We ran r2SCAN+rVV10 on the actinium tin nitride Ac₃SnN (Pm-3m) and found that its field gradient Vzz (Ac) is -59.0 ×10²¹ V/m², its field gradient's asymmetry (Ac) is 0.00, its field gradient Vzz (Sn) is 0.00 ×10²¹ V/m² and its field gradient Vzz (N) is 0.00 ×10²¹ V/m². We ran r2SCAN+U on the yttrium magnesium chromium oxide Y₄MgCr₃O₁₂ (P-1) and found that its field gradient Vzz (Mg) is -1.43 ×10²¹ V/m², its field gradient's asymmetry (Mg) is 0.38, its quadrupole coupling size (Mg) is 6.87 MHz and its highest NQR line (Mg) is 2.01 MHz. When BaCa3Si10O6N12 (P1) is calculated with r²SCAN, the field gradient Vzz (Ba) is 7.73 ×10²¹ V/m², the field gradient's asymmetry (Ba) is 0.20, the quadrupole coupling size (Ba) is 44.1 MHz and the highest NQR line (Ba) is 22.2 MHz. When Y3AlS (Pnma) is calculated with r2SCAN+rVV10, the field gradient Vzz (Al) is 2.62 ×10²¹ V/m², the field gradient's asymmetry (Al) is 0.51, the quadrupole coupling size (Al) is 9.28 MHz, the highest NQR line (Al) is 2.66 MHz, the field gradient Vzz (S) is 0.70 ×10²¹ V/m² and the field gradient's asymmetry (S) is 0.62.